{"formula": "ZrWSTe3", "sg": "P3m1", "xc": "rev-vdW-DF2", "lowest zone-centre optic mode frequency (negative when imaginary) [cm⁻¹]": 25.06}
{"formula": "RbCN", "sg": "Pmmn", "xc": "MACE-MPA-0 (machine-learned potential)", "lowest zone-centre optic mode frequency (negative when imaginary) [cm⁻¹]": 40.50}
{"formula": "ZnNa2SiSe4", "sg": "I-4", "xc": "DFT (PBEsol)", "lowest zone-centre optic mode frequency (negative when imaginary) [cm⁻¹]": 46.56}
{"formula": "Sr2Cu2CdGe3", "sg": "Amm2", "xc": "PET-OMAD-S (machine-learned potential)", "lowest zone-centre optic mode frequency (negative when imaginary) [cm⁻¹]": 45.86}
{"formula": "hafnium zirconium ruthenium nitride (Hf3Zr2RuN6)", "sg": "P3m1", "xc": "PET-OMAD-S (machine-learned potential)", "lowest zone-centre optic mode frequency (negative when imaginary) [cm⁻¹]": -139.9}
{"formula": "α-KrF2", "case": "P = 1 GPa", "xc": "SevenNet-l3i5+D3(BJ) (machine-learned potential)", "lowest zone-centre optic mode frequency (negative when imaginary) [cm⁻¹]": 113.3}
{"formula": "W8Re intermetallic", "sg": "I4/mmm", "xc": "PET-OMat-S (machine-learned potential)", "lowest zone-centre optic mode frequency (negative when imaginary) [cm⁻¹]": 109.5}
{"formula": "TiCo3Al2 intermetallic", "sg": "P4/mmm", "xc": "MACE-MPA-0 (machine-learned potential)", "lowest zone-centre optic mode frequency (negative when imaginary) [cm⁻¹]": 140.2}
{"formula": "FeCoAl2", "sg": "P4/mmm", "xc": "SevenNet-0 (machine-learned potential)", "lowest zone-centre optic mode frequency (negative when imaginary) [cm⁻¹]": 170.7}
{"formula": "C23H25NO4", "sg": "P-1", "xc": "r2SCAN+D3(BJ)", "lowest zone-centre optic mode frequency (negative when imaginary) [cm⁻¹]": 27.09}
{"formula": "CaLaPd2Pb2 intermetallic", "sg": "P-3m1", "xc": "DFT (PBEsol)", "lowest zone-centre optic mode frequency (negative when imaginary) [cm⁻¹]": 43.46}
{"formula": "CoPt7 intermetallic", "sg": "Fm-3m", "xc": "r2SCAN meta-GGA", "lowest zone-centre optic mode frequency (negative when imaginary) [cm⁻¹]": 76.37}
{"formula": "Mg2Ca2SiGe", "sg": "Pmc21", "xc": "MACE-MPA-0 (machine-learned potential)", "lowest zone-centre optic mode frequency (negative when imaginary) [cm⁻¹]": 98.32}
{"formula": "LaSeO", "sg": "Cmce", "xc": "MACE-MPA-0 (machine-learned potential)", "lowest zone-centre optic mode frequency (negative when imaginary) [cm⁻¹]": 56.27}
{"formula": "CdMg2ZnTe4", "sg": "Pmm2", "xc": "DFT (PBEsol)", "lowest zone-centre optic mode frequency (negative when imaginary) [cm⁻¹]": 34.08, "ε_∞ (isotropic average)": 7.098, "directionally averaged long-wavelength refractive index": 2.664}
{"formula": "LuFeZn4 intermetallic", "sg": "F-43m", "xc": "DFT (PBEsol)", "lowest zone-centre optic mode frequency (negative when imaginary) [cm⁻¹]": 91.70}
{"formula": "Ge3Sn3C4", "sg": "R3m", "xc": "SevenNet-l3i5 (machine-learned potential)", "remark": "doubtful: it relaxed to a cell whose proportions differ from the given one's by over 8%", "lowest zone-centre optic mode frequency (negative when imaginary) [cm⁻¹]": -43.53}
{"formula": "C2H4O2SSe", "sg": "Pc", "xc": "HSE06+D3(BJ)", "lowest zone-centre optic mode frequency (negative when imaginary) [cm⁻¹]": 35.57}
{"formula": "Pd5Zn4Al intermetallic", "sg": "P4/mmm", "xc": "PET-OMAD-S (machine-learned potential)", "lowest zone-centre optic mode frequency (negative when imaginary) [cm⁻¹]": 61.90}
{"formula": "manganese ruthenium germanide (Mn4RuGe)", "sg": "Cmmm", "xc": "MACE-MPA-0 (machine-learned potential)", "lowest zone-centre optic mode frequency (negative when imaginary) [cm⁻¹]": 90.57}
{"formula": "tetrataenite (FeNi)", "case": "uniaxial [110] strain of +2.25%", "xc": "vdW-DF2", "lowest zone-centre optic mode frequency (negative when imaginary) [cm⁻¹]": 145.0}
{"formula": "Mn2Fe3Co5 intermetallic", "sg": "P4/mmm", "xc": "DFT (PBEsol)", "lowest zone-centre optic mode frequency (negative when imaginary) [cm⁻¹]": 78.56}
{"formula": "HfPd8 intermetallic", "sg": "I4/mmm", "xc": "DFT (PBEsol)", "lowest zone-centre optic mode frequency (negative when imaginary) [cm⁻¹]": 113.2}
{"formula": "GaBaGeF", "sg": "P4/nmm", "xc": "PET-MAD-S 1.6 (machine-learned potential)", "lowest zone-centre optic mode frequency (negative when imaginary) [cm⁻¹]": 54.32}
{"formula": "rubidium silver holmium fluoride (Rb2AgHoF6)", "sg": "I4/m", "xc": "SevenNet-l3i5 (machine-learned potential)", "lowest zone-centre optic mode frequency (negative when imaginary) [cm⁻¹]": -34.11}
{"formula": "rubidium palladium hydride (Rb2PdH6)", "sg": "Fm-3m", "xc": "LDA+SOC", "lowest zone-centre optic mode frequency (negative when imaginary) [cm⁻¹]": 80.75}
{"formula": "hafnium magnesium carbide (Hf2Mg2C)", "sg": "R-3m", "xc": "HSE06 hybrid DFT", "lowest zone-centre optic mode frequency (negative when imaginary) [cm⁻¹]": 37.43}
{"formula": "Ge2SnSSe2", "sg": "Imm2", "xc": "PET-OMat-S (machine-learned potential)", "lowest zone-centre optic mode frequency (negative when imaginary) [cm⁻¹]": -128.0}
{"formula": "CsS3Cl", "sg": "R3m", "xc": "DFT (PBEsol)", "lowest zone-centre optic mode frequency (negative when imaginary) [cm⁻¹]": -105.6, "ε_∞ (isotropic average)": 3.577, "directionally averaged long-wavelength refractive index": 1.891}
{"formula": "PbGeSi", "sg": "P-3m1", "xc": "SevenNet-l3i5 (machine-learned potential)", "lowest zone-centre optic mode frequency (negative when imaginary) [cm⁻¹]": 13.75}
{"formula": "Zr2CoRh", "sg": "Cmmm", "xc": "MACE-MPA-0 (machine-learned potential)", "lowest zone-centre optic mode frequency (negative when imaginary) [cm⁻¹]": 60.30}
{"formula": "Ru6Al4CuNi intermetallic", "sg": "P3m1", "xc": "PET-OMat-S (machine-learned potential)", "lowest zone-centre optic mode frequency (negative when imaginary) [cm⁻¹]": 26.91}